Simulation summary

Q: What does optB88-vdW give for a freestanding sheet of C (Fmmm, #69) (3 monolayers)?
A: The cleavage energy Ecl is 0.49 J/m2.

Task: estimate the r²SCAN+D3(BJ) result for a freestanding sheet of BiSbSe2Te (R3m, #160) (layer number N = 1).
Answer: cleavage energy Ecl 0.33 J/m2

Q: What does DFT (r2SCAN) give for a Br_S center (next to 1 Pt and 2 Sn) in a sheet of SnPt2S6 (1/18 substitution)?
A: The total spin magnetic moment of the cell is 1 Bohr magnetons and the highest spin moment of any atom is 0.395 Bohr magnetons.

Task: estimate the DFT (r2SCAN) result for a neutral V_Mg center in MgCdSnSiO6 (R3, #146) (supercell of 70 atoms).
Answer: mean radial displacement of the defect's first coordination shell (positive outward) 0.119 Å and maximum host-atom displacement Δr_max 0.201 Å

Q: What does DFT (PBEsol) give for a Li_Ni center in IrCo2Ni (P3m1, #156) (dopant: Li, 25%)?
A: The electronic density of states near the Fermi level (within about 0.4 eV) is 1.085 states/eV per atom, the DOS spin polarization near EF is -31.19 %, the total spin magnetic moment of the cell is 16.54 Bohr magnetons and the highest spin moment of any atom is 1.821 Bohr magnetons.

Task: estimate the DFT (PBEsol) result for GeSi2N4 (Pm).
Answer: unit-cell parameter a 7.760 Å, lattice parameter b 2.968 Å and c-axis lattice parameter 7.769 Å

Q: What does AM05 give for Ba7Ga4As9 (Pmmn, #59)?
A: The electronic density of states near the Fermi level (within about 0.4 eV) is 0.079 states/eV per atom.

Q: What does DFT (PBEsol) give for a (001)-oriented surface of orthorhombic ZrRuP (d_slab = 7.3 Å)?
A: The electron work function is 3.51 eV.